Ga-As bond breaking by H2O in the water-solvated GaCl<sub>2</sub>(H<sub>2</sub>O)-AsH<sub>2</sub> cluster model of GaAs (pure-water hydrolysis, 3 explicit water molecules added) was studied in ωB97M-V/SMD//B3LYP-D4 (remark: this method missed its lab check; includes the metal's uptake of water; the metal may hold too few waters), where its E<sub>el</sub>(TS2, Ga–As cleavage) − E<sub>el</sub>(separated reactants) equals -14.2 kJ mol⁻¹.
H<sub>3</sub>PO<sub>4</sub>-mediated Sc–N bond scission in the ScN model cluster ScCl<sub>2</sub>(H<sub>2</sub>O)-NHSc(OH)<sub>2</sub>(H<sub>2</sub>O) in water (1 M etchant, 3 more waters treated explicitly, bond from the metal to the incoming group forms first) was studied in ωB97M-V/SMD//B3LYP-D4 (remark: this method missed its lab check; no saddle was found, so a constrained structure stands in for it; includes the metal's uptake of water; the metal may hold too few waters; forms with a further bridge, which can be much lower, were left out), where its E<sub>el</sub>(TS2, Sc–N cleavage) − E<sub>el</sub>(separated reactants) equals -186.7 kJ mol⁻¹.